First-principles data

When a (11-20)-oriented surface of ZnInPS (space group No. 160) (film thickness 12.0 Å) is calculated with r2SCAN, the calculated min. direct gap is 1.900 eV.
When a (100)-oriented surface of Hg3SeTe2 (space group No. 119) (film thickness 4.5 Å) is calculated with PBEsol+D3, the calculated min. direct gap is 1.181 eV.